DFT results

tetragonal Cu2PF (P-4m2) | PET-MAD-S 1.6 (machine-learned potential) | energy of formation: -0.52 eV/atom